Simulation summary

| Formula | Symmetry | System | Functional | Remark | Result |
|---|---|---|---|---|---|
| Al(CH3)3 on mono-Br-terminated Si(100)-2×1 (one Br per dimer atom) | - | adsorbed without dissociation, 0.85/nm² | rev-vdW-DF2//r2SCAN+rVV10 | not checked against measurements; counts from the monomer, though the vapour can be largely dimers; at best metastable, as a reacted form is lower in r2SCAN+rVV10 | adsorbate binding energy E$_{b}$ (more negative = stronger binding) -0.38 eV |
| m-HfO$_{2}$ (space group P21/c) with substitutional Al at 6.25% of cation sites and F at 3.12% of anion sites | - | cell and ions relaxed to zero stress, single Hf$_{30}$Al$_{2}$O$_{62}$F$_{2}$ SQS cell | r2SCAN+rVV10 | - | mass density 9.812 g/cm³; effective polar phonon frequency ω$_{eff}$ 341 cm^-1 |
| O vacancy holding one H in amorphous In-Ga oxide (In:Ga = 2:1) | - | mean over sites, E$_{F}$ = E$_{CBM}$, vs. ½O$_{2}$ and ½H$_{2}$ | DD-PBE0 | a learned potential made the glass; not checked against measurements; some of its traps are shallow in r2SCAN, and may ionise in a larger cell | defect formation energy E^f[X^q] for q = -1 4.77 eV |
| bare amorphous InGaZnO$_{4}$ substrate | - | surface O atom (bonded to 3 Zn, and to Si of the adsorbate; 1.5 Å below the adsorbate-free surface's top heavy atom) beside intact adsorbed SiH2I2, 0.86 nm⁻² coverage | r2SCAN ΔSCF on r2SCAN+rVV10 geometries | its lab check passed, but had no case like this; one small patch, and a learned potential made the glass; at best metastable, as a reacted form is lower | O 1s binding energy (referenced to the vacuum level of the adsorbate-free surface, calibrated to one measured line) 537.64 eV; oxygen 1s core-electron binding energy shift (ΔCEBE) from the same level in the substrate 1.60 eV; O 1s initial-state shift vs. the substrate line 1.38 eV; final-state contribution to the O 1s core-level shift relative to the substrate peak 0.22 eV |
| Al/Rh-terminated RhAl(110) with one Rh atom 0.2 Å below the surface replaced by P | - | P shifts off the site during geometry optimization | r2SCAN+rVV10 on rescaled rev-vdW-DF2 geometries | the same calculation in rev-vdW-DF2 missed its lab check on pure metals | reaction energy of P-for-Rh substitution by PH$_{3}$ gas, with 3/2 H$_{2}$(g) and solid Rh as by-products 1.47 eV; segregation energy relative to the equivalent site 4.3 Å below the surface (negative if this site is favored) -2.26 eV |
| Si2N2O | Cmc21 | Sn on Si's site, in its lowest form at each charge | HSE06 | not checked against measurements | lowest eigenvalue of the elastic dipole tensor in charge state 0 (positive for lattice expansion) 7.6 eV; intermediate eigenvalue of the elastic dipole tensor in charge state 0 (positive for lattice expansion) 10.7 eV; largest eigenvalue of the defect force-dipole tensor at charge 0 (positive when the defect expands the lattice) 13.0 eV |
| Si-doped polar orthorhombic (Pca2_1) ZrO$_{2}$ with Si on 6.25% of the cation sites and uncompensated vacancies on 1.56% of the O sites | - | σ = 0, Zr$_{30}$Si$_{2}$O$_{63}$ SQS (one configuration), monodomain, direction 1 = longest axis, direction 3 = +P defined from the fluorite structure | PBEsol | not checked against measurements | piezoelectric stress coefficient e$_{33}$ -1.52 C/m2; piezoelectric stress coefficient e$_{31}$ -1.29 C/m2; piezoelectric stress coefficient e$_{32}$ -1.31 C/m2; piezoelectric stress coefficient e$_{15}$ -0.20 C/m2; piezoelectric stress coefficient e$_{24}$ 0.85 C/m2 |
| tetragonal P42/nmc phase of ZrO$_{2}$ with Al on 6.25% of the cation sublattice, 1.56% of O sites vacant for charge compensation and a further 3.12% vacant without compensation | - | cell and ions relaxed to zero stress, single Zr$_{30}$Al$_{2}$O$_{61}$ SQS cell | r2SCAN+rVV10 | - | average dynamical charge of Al, Born (transverse) 3.28 e; average dynamical charge of Zr, Born (transverse) 5.27 e; average dynamical charge of O, Born (transverse) -2.70 e |
| gaseous AlH(AsH3) | - | name: (arsine)hydridoaluminium | CCSD(T)//ωB97X-D3(BJ) | not checked against measurements; the neutral has a lower form | ionisation energy (vertical) 7.48 eV; adiabatic ionization energy 7.06 eV; vertical electron affinity 0.24 eV; electron affinity (adiabatic, anion rearranged) 2.20 eV |
| Ru(PF3)5 adsorbed on Ru(0001) | - | - | rev-vdW-DF2 | - | adsorption-induced change in zero-point energy 0.01 eV; Bader net charge Q$_{ads}$ -0.12 e; adsorption-induced work function change at a coverage of one adsorbate per 1.59 nm² -0.19 eV; highest adsorbate normal-mode frequency (harmonic approximation) 904 cm^-1 |
| Al(N(CH$_{3}$)$_{2}$)(CH$_{3}$) on the Al-terminated Al$_{3}$Ti(110) surface | - | - | r2SCAN+rVV10//rev-vdW-DF2 | the same calculation in rev-vdW-DF2 missed its lab check | E$_{f}$ (vs. Al(s), CH$_{4}$(g), NH$_{3}$(g), H$_{2}$(g)) 0.70 eV |
| hydroxylated m-ZrO$_{2}$(-111) surface (4.5 bridging OH/nm²) | - | reaction [C4H10O3P]H* + MoO2Cl2 → [C4H10O3P]MoO2Cl* + HCl at a full inhibitor layer of butylphosphonic acid (bound by BuPO3H2 + OH* → PC4H10O3* + H2O; 4.5 per nm²), supercell area of 1.33 nm² | rev-vdW-DF2//r2SCAN+rVV10 | not checked against measurements; a chelated product may be lower; the reference layer relaxed to a lower form; the separated products may be too high | energy of the separated products relative to the separated reactants 0.36 eV |
| unsupported 4-cation-layer (111) slab cleaved from ferroelectric o-HfO$_{2}$ (Pca21) | - | c as the polar axis, uptake of 4 H$_{2}$O per surface plus transfer of 1 H⁺ from the positive to the negative surface, cell area 45 Å² | r2SCAN on r2SCAN+rVV10 geometries | not checked against measurements | γ$_{surf}$ (mean of both faces, relative to the crystal and free H2O at 0 K) -0.33 J m⁻²; formation energy relative to monoclinic P21/c bulk and gas-phase H$_{2}$O at 0 K -53.7 meV per cation; bulk energy of the parent phase with respect to monoclinic P21/c bulk 61.7 meV per cation; ΔE per cell for H$_{2}$O uptake by the bare film (ΔE < 0 is favorable) -10.062 eV |
| clean NiSi(010) (Pnma setting, b the shortest axis) | - | surface Ni atom (bonded to H and 4 Si; 0.1 Å above the adsorbate-free surface's top heavy atom; one of 2 alike) beside reacted SiH(NMe2)3 (split into C6H18N3Si (on Si) and H (on Ni)), 0.89 nm⁻² coverage | PBEsol ΔSCF on r2SCAN+rVV10 geometries | its lab check passed, but had no case like this; the thin slab distorts; the surface is metastable, as it has a lower form; other products may be lower | nickel 2p3/2 core-electron binding energy shift (ΔCEBE) from the same level in the substrate -0.61 eV |
| amorphous In-Ga-Zn-O (In:Ga:Zn = 1:1:4) | - | O atom (of a hydroxyl; neighbours Zn at 2.00 Å (which has 4 O), In at 2.28 Å (5 O), In at 2.42 Å (3 O); H at 0.979 Å; 0.98 Å from the defect) at interstitial H (charge -1; as a hydroxyl; nearest metals Zn at 2.5 Å, Zn at 2.6 Å, In at 2.7 Å, In at 2.8 Å and Zn at 2.9 Å) | HSE06 on r2SCAN geometries | such values missed their lab check; a learned potential made the glass; it may ionize in a larger cell; metals trap two of the electrons, and in HSE06 such forms are almost never as stable as charge +1 | oxygen-17 quadrupolar coupling C_Q -5.69 MHz; quadrupole asymmetry parameter η 0.22 |
| wurtzite Al$_{0.67}$Sc$_{0.33}$N:Zn (12.5% of cation sites) with compensating N vacancies (4.17% of N sites) | - | zero pressure, single Al$_{26}$Sc$_{16}$Zn$_{6}$N$_{46}$ SQS realization, lowest switching path found with all atoms free to move independently, 48 f.u. | HSE06 on r2SCAN+rVV10 geometries | not checked against measurements | switching barrier E$_{b}$ 36.8 meV per formula unit |
| isolated Ca atom on suspended pristine bilayer SiO$_{2}$ (hexagonal) | - | - | RPBE on r2SCAN+rVV10 geometries | the same calculation in r2SCAN+rVV10 missed its lab check | −ΔE$_{ads}$ at the most stable site, relative to the free atom -0.53 eV; saddle-point energy for permeation relative to the free atom 2.27 eV |
| cobalt | #194 | under uniaxial compression along [0001], all other stress components relaxed | PBEsol | - | Co–Co bond length (most elongated bond, 0% compressive strain) 2.457 angstrom; Co–Co bond length (most elongated bond, 0.8% compressive strain) 2.462 angstrom; Co–Co bond length (most elongated bond, 2% compressive strain) 2.469 angstrom; Co–Co bond length (most elongated bond, 4% compressive strain) 2.482 angstrom; Co–Co bond length (most elongated bond, 6% compressive strain) 2.498 angstrom; Co–Co bond length (most elongated bond, 8% compressive strain) 2.516 angstrom |
| decomposition of adsorbed SiCl$_{3}$N(CH$_{3}$)$_{2}$ to adsorbed SiCl$_{2}$N(CH$_{3}$)$_{2}$ and adsorbed Cl on silicon-terminated TiSi(210) (indexed with b < c < a) | - | - | harmonic transition-state theory on r2SCAN+rVV10//rev-vdW-DF2 | the same calculation in rev-vdW-DF2 missed its lab check on barriers | log10 k$_{f}$(200 °C) in s⁻¹ 7.4; log10 k$_{f}$(300 °C) in s⁻¹ 8.0; log10 k$_{f}$(400 °C) in s⁻¹ 8.5; log10 of the backward rate constant in site⁻¹ s⁻¹ at 300 °C and unit coverages -3.0; log10 of the reaction probability per incident gas molecule at 300 °C -1.9 |
| clean Cu(111) vs. amorphous SiO$_{2}$ with 4.1 OH/nm² | - | initial uptake of (cyclopentadienyl)tris(dimethylamido)hafnium after the inhibitor methanethiol (100 Pa; a full layer wherever it stays), P$_{prec}$ = 10 Pa | transition-state theory on optB88-vdW//r2SCAN+rVV10 (no better than guessing on published processes) | r2SCAN+rVV10 missed its lab check on sticking probabilities; first steps on ideal surfaces, not a film's selectivity; one patch of a glass that a learned potential made; the slab has a lower form; this approach missed its lab check on selectivity | log10[uptake rate on Cu(111) / uptake rate on SiO$_{2}$] at 150 °C -21.5 |
| α-cristobalite SiO2(101) with 4.9 single silanols per nm² | - | C atom (in a molecule with no bond to the surface; bonded to H, 2 C and Hf; one of 8 alike) of intact adsorbed Hf(MeCp)2Me(OMe), coverage 0.61 per nm² | r2SCAN ΔSCF on r2SCAN+rVV10 geometries | its lab check passed, but had no case like this | C 1s binding energy (referenced to the vacuum level of the adsorbate-free surface, calibrated to one measured line) 289.99 eV |
| NH adsorbed on Pt(111) | - | A = 1.29 nm² | r2SCAN+rVV10//rev-vdW-DF2 | the surface itself rearranges; may be far too high, as forms that rebuild the surface were set aside | E$_{f}$ per adsorbate at 13.2 nm⁻² (average, referenced to NH$_{3}$(g) and H$_{2}$(g)) 1.51 eV |
| unsupported 8-cation-layer (011) slab cleaved from ferroelectric o-Hf$_{0.5}$Zr$_{0.5}$O$_{2}$ (Pca21) | - | polar axis: c, ordering: alternate Hf and Zr planes, adsorbate loading per face: 1 HCl per 37 Å² | r2SCAN+rVV10 | not checked against measurements; it may have no barrier to the lower form; only metastable | ⟨d(M–OH)⟩ for μ_2-OH on the P− face 2.19 angstrom; Bader charge averaged over OH species bonded to 2 cations at the surface with negative bound charge -0.69 e |
| Sn-doped polar orthorhombic (Pca2_1) ZrO$_{2}$ with Sn on 6.25% of the cation sites and uncompensated vacancies on 1.56% of the O sites | - | stress-free, single Zr$_{30}$Sn$_{2}$O$_{63}$ special quasirandom structure, collective polarization reversal through the nonpolar tetragonal intermediate | r2SCAN+rVV10 | not checked against measurements | switching barrier E$_{b}$ 39.3 meV per formula unit; total energy change on polarization reversal with the dopant configuration frozen 28.0 meV per formula unit; P$_{s}$ along c (ΔP/2) 47.7 μC/cm² |